Simulation summary

At the r2SCAN+D3(BJ) level, TaWSe3Te (space group P3m1) (+3% shear strain between [0001] and [1-100]) shows a mean distance to the nearest neighbour of 2.592 Å, a shortest distance from Ta to its first shell of neighbours of 2.560 Å and a longest distance from Ta to its first shell of neighbours of 2.769 Å.
At the r2SCAN+D3(BJ) level, Hf2N2Se (space group P63/mmc) shows a static permittivity of 20.
According to MACE-MPA-0 (machine-learned potential), ScZrGe2As2 (space group P4mm, #99) has a lowest optical phonon at the zone centre (negative if imaginary) of 73.73 cm⁻¹.
At the r2SCAN meta-GGA level, BaAu5 (space group P6/mmm, #191) shows an energy of formation of -0.5 eV/atom.
At the AM05 level, Ti3Fe2Ga3 (space group P-62m, #189) (remark: doubtful: it includes the strain energy of another functional's geometry) shows an energy of formation of -0.5 eV/atom.
At the PET-OMat-S (machine-learned potential) level, W2IrPt (space group P4/mmm, #123) shows an elastic Debye temperature of 374.6 K.
According to HSE06 hybrid DFT, Ta2RhAu (space group P4/mmm) has a volume of 16 Å³/atom.
At the PET-OMat-S (machine-learned potential) level, ordered Hf1.5Ti0.5CN (space group Cmmm, #65) shows a lowest optical phonon at the zone centre (negative if imaginary) of 95.38 cm⁻¹.
At the DFT (PBEsol) level, ordered AuGaTe1.5Se0.5 (space group C2, #5) ((001) biaxial strain, ε = -3.6%) shows an energy relative to the unstrained cell of 17.33 meV/atom and a mean in-plane stress, positive in tension of -2.749 GPa.
At the PBEsol+DMFT level, chromium disulfide (space group Pa-3, #205) shows a largest lasting moment of a d shell in the paramagnet of 2.621 μB and a largest instantaneous moment of a d shell of 2.991 μB.
At the HSE06 hybrid DFT level, ordered SrBr0.5Cl1.5 (space group P-4m2, #115) shows a calculated band gap of 5.9 eV.
At the DFT (PBEsol) level, EuAgTeF (space group P4/nmm, #129) shows a shear modulus (Hill average) of 23.73 GPa, a Young's modulus (Hill average) of 62.45 GPa, an elastic constant C11 of 94.91 GPa, an elastic constant C12 of 39.48 GPa, an elastic constant C13 of 45.40 GPa and an elastic constant C33 of 64.77 GPa.